{"compound": "low-density a-InGaZnO4 (ρ = 4.75 g/cm³)", "system": "Zn atom (bonded to 4 O; 3.18 Å from the defect) at interstitial H (charge -1; as a hydroxyl; nearest metals Ga at 2.5 Å, Zn at 2.5 Å, Ga at 2.9 Å, Zn at 2.9 Å and Zn at 3.2 Å)", "method": "r2SCAN", "remark": "not checked against measurements; a learned potential made the glass; metals trap two of the electrons, and in HSE06 such forms are almost never as stable as charge +1; includes a lasting rearrangement of the glass; without the cell's charged background, about 0.2 eV higher per unit of positive charge; with the core hole its sign may differ", "initial-state ΔBE(Zn 1s) vs. the Zn mean in the defect-free film [eV]": 0.18, "initial-state Zn 1s core-level binding energy shift relative to the same atom in the defect-free structure [eV]": -0.09}